Computed values

With PBE+D3(BJ), we obtain for WNb3S4Te4 (R3m) a V/N of 21.6 Å³ per atom.